Crystal & Space group & System & Theory & Remark & Energy of formation [eV] \\
\hline
PdCu2Se4 & Imma & neutral antisite Se on the Pd sublattice (Se_Pd), 28-atom cell, chemical potentials of the pure elements & rev-vdW-DF2 & doubtful: it includes the strain energy of another functional's geometry & 1.37 \\
ZrNbCo4 & F-43m & neutral vacancy on the Co sublattice (V_Co), 24-atom cell, chemical potentials of the pure elements & r²SCAN & - & 2.22 \\
La3Pt2Cu2Ge4 & Immm & neutral vacancy on the La sublattice (V_La) (14-fold site), 33-atom cell, chemical potentials of the pure elements & PET-OMat-S (machine-learned potential) & - & 3.54 \\
GaAl3P2As2 & P3m1 & neutral antisite Al on the P sublattice (Al_P) (next to 4 Al), 32-atom cell, chemical potentials of the pure elements & WC & doubtful: it includes the strain energy of another functional's geometry & 3.84 \\
SnGe6Se3Te4 & Cm & neutral vacancy on the Se sublattice (V_Se) (site 1 of 3), 42-atom cell, chemical potentials of the pure elements & MACE-MPA-0 (machine-learned potential) & doubtful: it includes the strain energy of another functional's geometry & 2.19 \\
In2AlN2As & Imm2 & neutral Al vacancy, 30-atom cell, from the pure elements & r2SCAN+SOC & doubtful: it includes the strain energy of another functional's geometry & 4.63 \\
SrAuSi & P3m1 & neutral vacancy on the Si sublattice (V_Si), 54-atom cell, chemical potentials of the pure elements & GGA-PBEsol & - & 1.28 \\
ZrNbMoN3 & P-3m1 & neutral antisite Mo on the Nb sublattice (Mo_Nb), 48-atom cell, chemical potentials of the pure elements & GGA-PBEsol & - & 1.79 \\
HfTaS2Te2 & P3m1 & neutral antisite Hf on the Ta sublattice (Hf_Ta), 24-atom cell, chemical potentials of the pure elements & rVV10 & - & -1.63 \\
MoPd4 & I4/m & neutral H interstitial (H_i), Pd-rich limit, 30-atom supercell & HSE & doubtful: it includes the strain energy of another functional's geometry & -0.04 \\
TaPd6Bi & P4/mmm & neutral vacancy on the Pd sublattice (V_Pd) (next to 8 Pd and 4 Ta), 32-atom cell, chemical potentials of the pure elements & HSE & doubtful: it includes the strain energy of another functional's geometry & 2.08 \\
ZrNi8Zn3 & P3m1 & neutral antisite Zr on the Ni sublattice (Zr_Ni) (site 2 of 4), 36-atom cell, chemical potentials of the pure elements & DFT-LDA & doubtful: it includes the strain energy of another functional's geometry & -1.07 \\